Hf₀.₅Zr₀.₅O₂ (polar orthorhombic Pca2₁) doped with Sc on 18.8% of the cation sublattice and charge-balanced by vacancies on 4.69% of O sites, at zero stress, single quasirandom Hf₁₃Zr₁₃Sc₆O₆₁ supercell without domain walls, tensor axes: 1 long axis, 3 along P (P = 0 in fluorite) / r²SCAN+rVV10 (remark: the polar phase is strongly distorted; a more distorted form of the stress-free polar phase is lower; functionals disagree widely) / clamped-ion piezoelectric constant e33: 0.45 C/m² / internal-strain part of the piezoelectric constant e33: -0.34 C/m²
wurtzite-structure GaN containing 12.5 at.% zinc and 12.5 at.% tin relative to total cations, stress-free, Ga₃₆Zn₆Sn₆N₄₈ SQS supercell, one configuration, monodomain / r²SCAN+rVV10 / clamped-ion piezoelectric constant e33: -0.83 C/m² / internal-strain part of the piezoelectric constant e33: 1.76 C/m² / clamped-ion elastic constant C33: 431 GPa
wurtzite Al₀.₆₇Sc₀.₃₃N containing 16.7 at.% yttrium relative to total cations, (0001) film, 0% epitaxial strain, one Al₂₄Sc₁₆Y₈N₄₈ SQS supercell, single-domain state / r²SCAN+rVV10 / clamped-ion piezoelectric constant e33: -0.46 C/m² / internal-strain part of the piezoelectric constant e33: 3.40 C/m² / clamped-ion elastic constant C33: 323 GPa
Pca2₁ ZrO₂ with Lu on 6.25% and Nb on 6.25% of the cation sites, at zero stress, single quasirandom Zr₂₈Lu₂Nb₂O₆₄ supercell without domain walls, tensor axes: 1 long axis, 3 along P (P = 0 in fluorite) / r²SCAN+rVV10 / clamped-ion piezoelectric constant e33: 0.66 C/m² / internal-strain part of the piezoelectric constant e33: -2.33 C/m² / clamped-ion elastic constant C33: 422 GPa
gadolinium- and germanium-doped Pca2_1 ZrO₂ with the two dopants on 12.5% and 6.25% of the cation sites respectively and 3.12% of the O sites vacant for charge compensation, at zero stress, single quasirandom Zr₂₆Gd₄Ge₂O₆₂ supercell without domain walls, tensor axes: 1 long axis, 3 along P (P = 0 in fluorite) / r²SCAN+rVV10 (remark: the polar phase is strongly distorted; functionals disagree widely) / clamped-ion piezoelectric constant e33: 0.47 C/m² / internal-strain part of the piezoelectric constant e33: -1.12 C/m²
polar orthorhombic (Pca21) HfO2 with Lu on 18.8% of the cation sites and compensating vacancies on 4.69% of the O sites, stress-free, one quasi-random Hf26Lu6O61 cell, single domain, axis 1 the long one and 3 along the polarization as counted from fluorite / r²SCAN+rVV10 (remark: the polar phase is strongly distorted; a more distorted form of the stress-free polar phase is lower) / clamped-ion piezoelectric constant e33: 0.37 C/m² / internal-strain part of the piezoelectric constant e33: -0.05 C/m² / clamped-ion elastic constant C33: 446 GPa
wurtzite AlN with Ga on 8.33% of the cation sites and Gd on 8.33% of the cation sites, stress-free, one quasi-random Al40Ga4Gd4N48 cell, single domain / r²SCAN+rVV10 / clamped-ion piezoelectric constant e33: -0.53 C/m² / internal-strain part of the piezoelectric constant e33: 2.01 C/m² / clamped-ion elastic constant C33: 438 GPa
gadolinium- and titanium-doped Pca2_1 ZrO₂ with the two dopants on 12.5% and 6.25% of the cation sites respectively and 3.12% of the O sites vacant for charge compensation, at zero stress, single quasirandom Zr₂₆Gd₄Ti₂O₆₂ supercell without domain walls, tensor axes: 1 long axis, 3 along P (P = 0 in fluorite) / r²SCAN+rVV10 (remark: the polar phase is strongly distorted) / clamped-ion piezoelectric constant e33: 0.46 C/m² / internal-strain part of the piezoelectric constant e33: -1.13 C/m² / clamped-ion elastic constant C33: 421 GPa